Task: estimate the hybrid DFT (HSE06) result for a nitrogen atom occupying an oxygen lattice site paired with a nitrogen atom occupying an oxygen lattice site in theta-Al2O3 (charge -1, spin 1/2, on the O site with 3 Al at a mean 1.79 Å and the O site with 3 Al at a mean 1.79 Å, about C2h symmetry, nucleus: O with 3 Al at 1.74 to 1.87 Å, 2.94 Å from the atom with the most spin, mean of 4 alike) (remark: this charge is never the stable one).
Answer: isotropic ¹⁷O hyperfine coupling a 0.82 MHz, axial ¹⁷O hyperfine coupling b (A∥ = a + 2b) -0.14 MHz, quadrupole coupling eQVzz/h of ¹⁷O 3.91 MHz, field-gradient asymmetry η 0.43 and net spin on the atom (in its Voronoi cell) -0.001 electrons

Task: estimate the hybrid DFT (HSE06) result for a fluorine atom occupying an oxygen lattice site paired with a scandium atom occupying a hafnium lattice site in HfO2 (No. 29) (charge -1, spin 1/2, on the O site with 3 Hf at a mean 2.10 Å, about C1 symmetry, nucleus: O with 4 Hf at 2.11 to 2.25 Å, 2.25 Å from the atom with the most spin) (remark: this charge is never the stable one; the electron may be partly the host's own).
Answer: isotropic ¹⁷O hyperfine coupling a -14.5 MHz, axial ¹⁷O hyperfine coupling b (A∥ = a + 2b) -6.85 MHz, quadrupole coupling eQVzz/h of ¹⁷O 1.13 MHz, field-gradient asymmetry η 0.84, net spin on the atom (in its Voronoi cell) 0.093 electrons and net s spin on the atom (in its PAW sphere) 0.002 electrons

Q: What does DD-PBE0 on HSE06 geometries give for a lanthanum atom occupying a zirconium lattice site paired with a titanium atom occupying a zirconium lattice site in m-ZrO2 (charge -2, spin 1/2, about C1 symmetry, nucleus: O with 3 Zr at 2.14 to 2.25 Å and 1 Ti at 2.17 Å, 2.17 Å from the atom with the most spin)?
A: The isotropic ¹⁷O hyperfine coupling a is 2.35 MHz, the axial ¹⁷O hyperfine coupling b (A∥ = a + 2b) is -2.30 MHz, the quadrupole coupling eQVzz/h of ¹⁷O is -0.52 MHz and the net spin on the atom (in its Voronoi cell) is 0.020 electrons.

Task: estimate the PBEsol on HSE06 geometries result for a carbon atom occupying an oxygen lattice site paired with a titanium atom occupying a hafnium lattice site in HfZrO4 (No. 7) (polar orthorhombic phase, Hf and Zr in alternate (001) planes, charge +1, spin 1/2, on the O site with 2 Hf and 1 Zr at a mean 2.11 Å, about C1 symmetry, nucleus: O with 2 Hf at 2.12 to 2.24 Å and 2 Zr at 2.15 to 2.24 Å, 4.75 Å from the atom with the most spin) (remark: this charge is never the stable one).
Answer: isotropic ¹⁷O hyperfine coupling a -8.48 MHz, axial ¹⁷O hyperfine coupling b (A∥ = a + 2b) -1.50 MHz, quadrupole coupling eQVzz/h of ¹⁷O -1.41 MHz and net spin on the atom (in its Voronoi cell) 0.011 electrons